compound	functional	remark	result
Mo-site Nb in free-standing 2H-MoTe2 single layer	dielectric-dependent range-separated hybrid r2SCAN	a charge is only barely stable	equilibrium charge state at midgap -1 e; highest stable charge state 1 e; lowest accessible stable charge state q -1 e
an adatom of Li on free-standing monolayer 1T-PtSe2	r2SCAN+rVV10	-	equilibrium charge state at midgap 1 e